rev-vdW-DF2 gives CH3O(ads) on Mo(111) (lateral cell area: 1.2 nm²) a work function (0.8 per nm²) of 3.98 eV, a mean Bader charge per adsorbate (0.8 per nm²) of -0.64 e, a work function (3.3 per nm²) of 3.34 eV, a mean Bader charge per adsorbate (3.3 per nm²) of -0.65 e, a work function (5.8 per nm²) of 2.86 eV and a mean Bader charge per adsorbate (5.8 per nm²) of -0.65 e.
r2SCAN+rVV10 predicts that tricarbonyl(1,3-cyclohexadiene)ruthenium adsorbed on a full inhibitor layer of (dimethylamino)trimethylsilane (bound by SiMe3(NMe2) + H* → SiC3H9* + C2H7N; 0.7 per nm²) on methylated amorphous SiO2 (a model of SiOCH), with 2.8 Si-CH3 and 1.4 OH per nm² (1.45 nm² cell) (remark: not checked against measurements; one patch of a glass that a learned potential made; the slab may have a lower form) has a molecular adsorption energy (negative if bound) of -0.65 eV.
r2SCAN+rVV10 predicts that Hf(OtBu)4 adsorbed on Ru(0001), with a quarter layer of O in hcp hollows (2×2) (coverage 0.57 per nm², intact) (remark: a bond of the surface opens) has a shortest bond from adsorbate O to surface Ru of 2.23 Å, a shortest bond from adsorbate Hf to surface O of 2.17 Å, a largest change in Hf-O bond length on adsorption of 0.286 Å, a largest change in C-O bond length on adsorption of 0.056 Å and a largest change in C-H bond length on adsorption of 0.020 Å.
HSE06 predicts that low-density a-InGaZnO4 (5.53 g/cm³) with interstitial H (1-Ga environment, 3-site mean) (remark: a learned potential made the glass; not checked against measurements; in r2SCAN it would probably ionise first at some sites) has a lowest single-hop barrier (charge -1, H moves among the metals) of 0.97 eV.
r2SCAN+rVV10 gives the reaction N-H* + HfCl4 → N-HfCl3* + HCl at a full inhibitor layer of butanal (bound by butanal → C4H8O*; 0.9 per nm²) on amorphous Si3N4 with 4.3×10¹⁴ cm⁻² NH2 and 4.3×10¹⁴ cm⁻² NH (slab cell with a surface area of 1.16 nm²) (remark: not checked against measurements; its edge-sharing tetrahedra may be unusually reactive; one patch of a glass that a learned potential made; the slab has a lower form) a reaction energy (from the separated reactants to the adsorbed products) of -1.22 eV and a reaction energy (from the separated reactants to the separated products) of -0.78 eV.
r2SCAN+rVV10 predicts that HBr on a-HfO2 with 6.7 F per nm² (undissociated, 0.84 molecules/nm²) (remark: one small patch, and a learned potential made the glass; the surface is metastable, as it has a lower form; at best metastable, as a reacted form is lower in r2SCAN+rVV10; a bond of the surface opens) has a shortest bond from adsorbate Br to surface Hf of 2.82 Å, a shortest hydrogen bond (Br-H···F, from the adsorbate's H to the acceptor) of 1.30 Å and a largest change in Br-H bond length on adsorption of 0.148 Å.
RPBE predicts that the Σ3 (111)[1-10] symmetric tilt grain boundary in bcc W (pulled along its normal at 0 K with the lateral lattice held, 30-site bicrystal 4.5 Å across at its narrowest with boundaries 14 Å apart, 520 eV cutoff) (remark: not checked against measurements; usually a few % past an instability) has an ideal tensile strength (the highest normal stress) of 42.2 GPa.
RPBE on r2SCAN geometries gives diffusion of interstitial Ge in Ti2N (space group P4_2/mnm) (remark: not checked against measurements; a lower, disordered structure isn't counted) a migration barrier (along [001]) of 0.21 eV, a migration barrier (in all three dimensions) of 2.48 eV, a solution energy at the highest saddle (against bulk Ge) of 3.71 eV, an energy of the true interstitial above the lowest form, where it takes a host atom's site of 0.00 eV and a migration barrier as a true interstitial, never resting on a host atom's site of 0.21 eV.